Within r2SCAN, Sc₂PbO₄ (Cmcm, No. 63) is found to have a density of 6.60 g/cm³, an energy above competing phases of 119 meV/atom and a cohesive energy of 6.17 eV/atom.
rock-salt neptunium monoselenide was studied in PBEsol, where its PBEsol gap of the bands other than f, at the valence in the Hubbard-I limit equals 0.0 eV.